Calculated properties

Formula & Space group & System & Method & Remark & Result \\
\hline
the product complex of the gas-phase ligand exchange SnCl2 + AlH(CH3)2 → SnHCl + Al(CH3)2Cl & - & singlet & PW6B95-D3(BJ)//ωB97X-D3(BJ) & not checked against measurements & 298 K enthalpy referenced to the isolated reactants -148.3 kJ mol⁻¹ \\
amorphous phase of In-Ga-Zn-O with 5:1:6 cation stoichiometry & - & O atom (bonded to 1 In, 1 Ga and 1 Zn at 1.79 to 2.05 Å), defect-free, quenched sample 6 & LAK on r2SCAN geometries & such values missed their lab check; a learned potential made the glass & ¹⁷O C_Q 4.59 MHz \\
HfSiO₄ & I4₁/amd & Cu_Hf center, charge -2, spin 1/2, about C2v symmetry, nucleus: Si with 4 O at 1.61 to 1.64 Å, 3.58 Å from the atom with the most spin, mean of 2 alike & DD-PBE0 on HSE06 geometries & the isotropic part lacks core polarization & isotropic HFCC of ²⁹Si -6.24 MHz; A_dip(²⁹Si) (A∥ = A_iso + 2A_dip) -0.92 MHz \\
Sb-doped cubic SrTiO₃ (Pm-3m) with 3.7% of the Ti sites substituted (6.2×10²⁰ cm⁻³) & - & periodic array of neutral dopants, at the undoped r2SCAN lattice, no spin-orbit coupling & LAK on r2SCAN geometries & the same calculation in HSE06 missed its lab check; forms that distort the whole host were lower & εF − εv 2.702 eV; optical m* for n-type carriers 0.764 m_0; plasma energy Ep without background dielectric screening 1.06 eV \\
pristine Mo(110) slab & - & loss peak (mostly the symmetric C-H stretch of CH3 bonded to Si) in the infrared difference spectrum (after less before, reacting groups only, field normal to the surface, 20 cm-1 line width) of the step F* + SiMe3* → SiMe3F (earlier: SiMe3F dissociates at its bond to F), 1.1 nm² cell & r2SCAN+rVV10 & not checked against measurements; the product may have lower forms & per-cell reduction in infrared intensity IIR, from peak height as a single-line equivalent 8.6 km/mol \\
wurtzite GaN & P63mc & S on N's site next to interstitial N, in its lowest form at each charge & r²SCAN & the pair may not be bound; not checked against measurements & ε(+1/0) − Ev 0.62 eV; dε(+1/0)/dP, referenced to the VBM -3 meV/GPa; pressure derivative of the (+1/0) level depth below the conduction-band minimum 38 meV/GPa \\
initially bare Si(100), with buckled dimers (p(2×2)), then modified (added HCl: 3.4 per nm²) & - & recoil ejection of H from the surface, kick along the outward normal to the H atom, which has 1 H-Si bond to the surface and lies 0.52 Å below the highest atom, 1.18 nm² cell at 0 K & HSE06 on r2SCAN geometries & the same calculation in r2SCAN missed its lab check on differences between elements' cohesive energies & energy to remove a neutral H atom to infinity without relaxation 3.50 eV \\
calcium-doped Hf₀.₅Zr₀.₅O₂ in the polar Pca2_1 phase, Ca on 6.25% of cation sites with compensating V_O on 3.12% of O sites & - & (111) film at -2% biaxial strain, one quasi-random Hf15Zr15Ca2O62 cell, uniform polarization reversal with oxygen crossing the cation planes, through Pbcm & r2SCAN+rVV10 & not checked against measurements & ferroelectric switching barrier 127.7 meV per formula unit; energy of the switched state relative to the initial state, with the dopant sites unchanged 2.4 meV per formula unit; Psp (half the switching charge along c) 63.2 μC cm⁻²; projection of the spontaneous electric polarisation onto the film normal 37.6 μC cm⁻² \\
2×1-reconstructed silicon (001) surface passivated with hydrogen & - & reaction GaCH3(g) + H* → GaH(CH3)* (insertion in a surface bond) at a surface Ge atom next to Ge, 2.36 nm² cell & transition-state theory on HSE06-D3(BJ)//r2SCAN+rVV10 & not checked against measurements & log10 of the first-order rate constant in s⁻¹ for barrier crossing from the adsorbed state at 800 °C 8.1; log10 of the first-order rate constant in s⁻¹ for barrier crossing from the adsorbed state at 1000 °C 8.7 \\
intermediate local minimum on the potential energy surface for the gas-phase addition VOCl₃ + BCl₃ → V(BCl₂O)Cl₄ & - & singlet, with both the old and the new bonds & ωB97X-D3(BJ) & - & S − S(separated reactants) at 298 K and 1 bar -163.0 J/(mol K); overall charge on the first reactant's atoms by Hirshfeld (stockholder) partitioning 0.08 e \\
bixbyite In2O3 & Ia-3 & Mg on In's site next to Ti on In's site, charge +1, spin 1/2, on the In site with 6 O at a mean 2.18 Å and the In site with 6 O at a mean 2.19 Å, about C1 symmetry, nucleus: Mg with 6 O at 2.07 to 2.48 Å, part of the defect, 2.48 Å from the atom with the most spin & HSE & a lower, rearranged state exists; the isotropic part lacks core polarization & ²⁵Mg principal hyperfine coupling constant of smallest magnitude 0.25 MHz; ²⁵Mg A-tensor eigenvalue ranked second by absolute value 0.72 MHz; largest-magnitude ²⁵Mg A-tensor eigenvalue 0.75 MHz \\
amorphous In-Ga-Zn oxide (In:Ga:Zn = 3:2:1) & - & O atom (bonded to 1 In and 3 Ga; to 1 In and 2 Ga without the defect; 3.23 Å from the defect) at an O vacancy holding two H (charge +2; as one H on metal and a hydroxyl; the missing O was bonded to 2 In and 2 Ga; nearest metals Ga at 1.7 Å, In at 2.3 Å, In at 2.4 Å, Ga at 2.6 Å and In at 3.5 Å) & r²SCAN & such values missed their lab check; a learned potential made the glass; the sign means little, as η is near 1 & ¹⁷O C_Q 1.41 MHz; asymmetry ηQ of the quadrupole coupling tensor 0.96 \\
Si-O bond breaking by H₃PO₄(aq) in SiO₂ modeled as a Si(OH)F₂-OSiH₃ cluster & - & 2 further explicit waters, etchant at 1 mol/L, associative path & ωB97M-V/C-PCM//B3LYP-D4 & this method missed its lab check; the change with temperature is unreliable & log10 k (Eyring, per bond, k in s⁻¹, 80 °C, 1 M etchant) 4.1; log10 k (Eyring, per bond, k in s⁻¹, 160 °C, 1 M etchant) 3.9 \\
hydroxylated α-cristobalite SiO₂(101) surface with a single-silanol density of 4.9 OH/nm² & - & etch step (*CH2)SiF2(CH3) + HF(g) + H2O(g) → *CH3 + H2O(g) + SiF3(CH3)(g) (HF breaking the last Si-C back bond, with H2O as the proton's relay), 1.63 nm² cell & transition-state theory on RPBE//r2SCAN+rVV10 & r2SCAN+rVV10 missed its lab check on barriers & log10 of the first-order rate constant in s⁻¹ for reaction of the adsorbed reactant at 25 °C -24.5; log10 of the first-order rate constant in s⁻¹ for reaction of the adsorbed reactant at 250 °C -8.9; log10 of the first-order rate constant in s⁻¹ for reaction of the adsorbed reactant at 600 °C -0.6 \\
2H-MoS₂ & P6₃/mmc & N_S–N_S, 2H polytype, at the measured lattice, charge 0, D3h symmetry, local vibrational mode: the 4th highest of 4, mostly of atoms other than the defect's N and N, in a phonon gap & r²SCAN & its lab check passed, but had no case like this; the structure may be metastable in r2SCAN & harmonic wavenumber ν̃ 263 cm⁻¹; harmonic frequency with ¹⁵N substituted for ¹⁴N at both N atoms of the defect 262 cm⁻¹ \\
tetragonal PbTiO₃ & P4mm & Arᵢ center, with the pure elements as reservoirs & HSE & a lower state may be missing; the guest may have taken a host atom's site; not checked against measurements & E_form (EF at midgap) 5.56 eV; favoured charge state with the Fermi energy at the middle of the band gap 0.00 e; formation energy at the VBM for charge state 0 5.56 eV \\
3C-SiC & F-43m & F on C's site, net spin 1 μB at charge +2 and 0 μB at charge +1 & DD-r2SCAN & - & ε(+2/+1) − Ev 1.33 eV; Ec − ε(+2/+1) 1.27 eV \\
heavily doped ZnSe (F-43m) with 3.12% substitution of Zn by In ([In] = 6.9×10²⁰ cm⁻³) & - & periodic array of neutral dopants, at the undoped r2SCAN lattice, no spin-orbit coupling & TASK on r2SCAN geometries & not checked against measurements; its carriers are neither clearly free nor bound & total magnetic moment per dopant 0.99 μ_B; local magnetic moment of In 0.19 μ_B; spin moment on the atoms adjacent to In 0.32 μ_B \\
initially bare wurtzite ZnO(10-10), after adsorbing 11.9 H per nm² & - & 1.34 nm² cell & HSE06//r2SCAN+rVV10 & a rebuilt layer, which a real surface needn't reach & vacuum-referenced VBM of the slab's upper half -6.16 eV; E_CBM − E_vac for the slab's top half -2.12 eV \\
TiSi & Pnma & Pt diffusing by the vacancy mechanism, on Ti's site, paired with a vacancy of Ti, axes b < c < a & PBEsol on r2SCAN geometries & not checked against measurements; activation energies built on it missed their lab check & energy barrier for migration parallel to [010] 3.29 eV; upper bound on the 3D migration barrier 3.78 eV; highest saddle-point energy for solute jumps, relative to the most stable solute–vacancy pair 1.36 eV \\
NiSi2 & Fm-3m & fluorite-type structure, in tension along [111], other stresses relaxed & r²SCAN & - & elastic strain energy per atom under a tensile strain of 15% 138.2 meV per atom; elastic strain energy per atom under a tensile strain of 17.5% 176.2 meV per atom; elastic strain energy per atom under a tensile strain of 20% 216.3 meV per atom; elastic strain energy per atom under a tensile strain of 22.5% 258.9 meV per atom; elastic strain energy per atom under a tensile strain of 25% 304.1 meV per atom \\
a-InGaO (In:Ga = 1:5) & - & Ga atom (bonded to 6 O; 3.71 Å from the defect) at an O vacancy holding one H (charge -1; as H on metal; the missing O was bonded to 1 In and 2 Ga; nearest metals Ga at 1.7 Å, In at 1.9 Å, Ga at 2.1 Å, Ga at 3.1 Å and Ga at 3.6 Å) & r²SCAN & not checked against measurements; a learned potential made the glass; metals trap two of the electrons, and in HSE06 such forms are almost never as stable as charge +1; without the cell's charged background, about 0.2 eV higher per unit of positive charge; with the core hole its sign may differ & initial-state chemical shift of the Ga 1s binding energy from its mean in the defect-free film 0.07 eV; initial-state Ga 1s core-level binding energy shift relative to the same atom in the defect-free structure -0.01 eV \\
non-crystalline As₂Se₃ & - & one CO molecule, at one cell's lowest site, centred 2.7 Å from the nearest atom of the undisturbed glass, closest contact C to As 2.76 Å & rev-vdW-DF2 on r2SCAN+rVV10 geometries & not checked against measurements; a learned potential made the glass & incorporation energy relative to the isolated gas species (negative if bound) -0.10 eV \\
Ta3N5 & Cmcm & Gd on Ta's site, on the 4c site with 6 N neighbours at a mean 2.08 Å & HSE & this charge state isn't settled & shortest Gd–N bond length, q = +2 2.30 Å; Gd off-site displacement, q = +2 0.29 Å; shortest Gd–N bond length, q = +1 2.30 Å; Gd off-site displacement, q = +1 0.27 Å; shortest Gd–N bond length, q = -2 2.21 Å; Gd off-site displacement, q = -2 0.02 Å \\
wz-ZnO with a cation-site Cd concentration of 8.33% & - & (0001) film at +3% biaxial strain, one quasi-random Zn44Cd4O48 cell & r2SCAN+rVV10 & not checked against measurements & static dielectric constant in the c-plane, strain-clamped 9.62; static k value along c at fixed strain 10.85 \\
Ti-doped polar orthorhombic Hf₀.₇₅Zr₀.₂₅O₂ (Pca2₁) with Ti on 3.12% of cation sites & - & stress-free, one quasi-random Hf23Zr8TiO64 cell, lowest unconstrained path found for polarization reversal in 32 formula units & r2SCAN+rVV10 & - & transition-state volume per cation 32.87 Å³; theoretical energy band gap (at the transition state) 3.48 eV \\
bond-breaking step that turns adsorbed SiH₃N(CH₃)₂ into adsorbed SiH₂N(CH₃)₂ plus hydrogen adatom on Co/Si-terminated CoSi₂(110) & - & - & optB88-vdW//rev-vdW-DF2 & the same calculation in rev-vdW-DF2 missed its lab check; it probably has a faster way to split; DFT didn't follow the whole path & apparent activation energy relative to the gas-phase reactant -0.89 eV \\
W at the Σ3 (112)[1-10] symmetric tilt grain boundary in fcc Rh & - & substituting for Rh, 2.83 solute atoms per nm² & LAK + Landauer transport & the same calculation in r2SCAN missed its lab check on pure metals' clean boundaries; the solute hardly binds there; the solute's site lies off the boundary plane; may not be converged & excess specific resistance relative to the clean boundary 0.087 fΩ m²; ASR (area-specific resistance) 0.434 fΩ m²; average electron reflection coefficient 50.3 %; Landauer conductance per unit area 1.158 ×10¹⁵ S/m² \\
interstitially incorporated Ta in amorphous InGaZnO₄ & - & charge +5, Fermi level at mid-gap, mean over cells' lowest sites & r2SCAN+rVV10 on r2SCAN geometries & not checked against measurements; a learned potential made the glass & E_sol (ref. bulk Ta) -8.87 eV; solution energy with a gas-phase Ta atom as reference -17.17 eV \\
TaAs & I4₁md & self-supporting film (orientation (001), thickness 1.17 nm), 8 atomic layers, unlike faces with the top one Ta-terminated, with 8.4 H atoms/nm² adsorbed in an ordered layer on the top face & RPBE on rescaled r2SCAN geometries & - & density of states at the Fermi energy per conductor atom 0.483 states/(eV atom) \\
Si vacancy near the HfO₂/Si(001) interface & - & 8.5 Å into the Si from interface 2, the lower (001) face of Si against HfO2, at a site bonded to 4 Si & HSE & one site in one model; a nearby site is lower; a lower state of another sort isn't counted; this method missed its lab check & (-1/-2) charge transition level above the VBM of amorphous HfO₂ 3.84 eV; (-1/-2) charge transition level below the CBM of amorphous HfO₂ 1.72 eV \\
chlorinated α-Al2O3(0001), with 5.1 terminal Cl and 5.1 bridging OH per nm² & - & C atom (in C4H13N2Si; bonded to 3 H and N; C-N 1.45 Å; one of 2 alike) of the adsorbed product of the step O-H* + SiH(NMe2)3 → O-SiH(NMe2)2* + HNMe2, coverage 0.73 per nm² & r2SCAN+rVV10 & the product may have lower forms & bond distance R(C–H) 1.09 Å; height h above the top non-H atom of the adsorbate-free slab 1.1 Å \\